DFT results

surface reaction SiCl<sub>3</sub>_ads → SiCl<sub>2</sub>_ads + Cl_ads on CoSi<sub>2</sub>(110), Co/Si termination
functional: rev-vdW-DF2
remark: not checked against measurements
reaction energy (each species adsorbed separately): -0.01 eV

single Rh adatom on the Ti(0001) surface
functional: RPBE
remark: the same calculation in r2SCAN+rVV10 missed its lab check on metal adatoms
adsorption energy from the free atom (negative if bound): -6.163 eV

BaGaGe in P6<sub>3</sub>/mmc, No. 194, r2SCAN structure
functional: r²SCAN + Boltzmann transport with a constant mean free path
remark: this method missed its lab check; a component's sign depends on the scattering that is assumed
ordinary weak-field Hall coefficient at 295 K (negative if electron-like) (field along a): -1.10 ×10⁻¹⁰ m³/C
ordinary weak-field Hall coefficient at 295 K (negative if electron-like) (field along c): -7.37 ×10⁻¹⁰ m³/C
ordinary weak-field Hall coefficient at 295 K (negative if electron-like) (averaged over directions): -3.19 ×10⁻¹⁰ m³/C

phosphosilicate glass (PSG) with P:Si = 1:8 (Si<sub>32</sub>P<sub>4</sub>O<sub>74</sub> model), reaction P-O + HCl → P-Cl + H-O of one molecule with one P-O bond, at one 1.6 Å bond picked for a low transition state, with the attacked P bonded to 4 O, and the leaving O to 2 P at an angle of 133° to the bond, at the transition state
functional: r²SCAN+rVV10
remark: the glass is a bond-switching model; other bonds change too; the highest of 2 saddles; a higher saddle may lie on the way
Bader charge of the attacked P: 3.55 e
Bader charge of the leaving O: -1.49 e
Bader charge of the molecule's Cl: -0.57 e
Bader charge of the transferred H: 0.70 e

the gas-phase ligand exchange SiH3N(CH3)2 + BCl3 → SiH2ClN(CH3)2 + BHCl2
functional: ωB97M-V//ωB97X-D3(BJ)
remark: not checked against measurements
reaction enthalpy at 298 K: -40.8 kJ/mol
Gibbs energy of reaction at 100 °C and 1 bar: -42.1 kJ/mol
Gibbs energy of reaction at 200 °C and 1 bar: -42.0 kJ/mol
Gibbs energy of reaction at 300 °C and 1 bar: -41.8 kJ/mol
Gibbs energy of reaction at 400 °C and 1 bar: -41.5 kJ/mol

4H-SiC in P63mc, Ni on Si's site, 4H polytype, charge -2, spin 1, on the hexagonal site of Si, about C3v symmetry, nucleus: Si with 4 C at 1.81 to 1.91 Å, 3.05 Å from the atom with the most spin, mean of 3 alike
functional: DD-PBE0 on HSE06 geometries
remark: the isotropic part lacks core polarization
isotropic ²⁹Si hyperfine coupling a: -7.97 MHz
axial ²⁹Si hyperfine coupling b (A∥ = a + 2b): -0.81 MHz

gas-phase reaction MoO2I2 + SiH4 → MoO2HI + SiH3I
functional: transition-state theory on r²SCAN-D4//PBE0-D3(BJ)
remark: not checked against measurements
log10 of the rate per molecule in s⁻¹ under 100 Pa of the co-reactant (200 °C): -9.4
log10 of the rate per molecule in s⁻¹ under 100 Pa of the co-reactant (300 °C): -7.2
log10 of the rate per molecule in s⁻¹ under 100 Pa of the co-reactant (400 °C): -5.7

sublimation of 1/3 mol of solid Os<sub>3</sub>(CO)<sub>12</sub> to give 1 mol of gaseous OsC<sub>4</sub>O<sub>4</sub>, molecular crystal, space group P21/c, 4 formula units per primitive cell
functional: rev-vdW-DF2
remark: this method missed its lab check on differences between like compounds; probably too high, as the crystal has no thermal expansion or disorder
sublimation entropy at 298 K and 1 bar: 210 J/(mol K)